Computed values

crystal & symmetry & functional & result \\
\hline
Cu2 S2 Se2 Si1 Zn1 & No. 42 & r2SCAN & rms displacement of S along the a axis at 298 K 0.087 Å; root mean square displacement (RMSD) of S along the crystallographic b axis at 298 K 0.094 Å; rms displacement of S along c at 298 K 0.090 Å \\
Ag1 Bi2 O6 Rh1 & No. 146 & r2SCAN & rms displacement of Ag along c at 298 K 0.170 Å; root mean square atomic displacement (Ag, ⊥ c, 298 K) 0.108 Å; rms displacement of Bi along c at 298 K 0.088 Å; root mean square atomic displacement (Bi, ⊥ c, 298 K) 0.077 Å; rms displacement of Rh along c at 298 K 0.081 Å; root mean square atomic displacement (Rh, ⊥ c, 298 K) 0.069 Å \\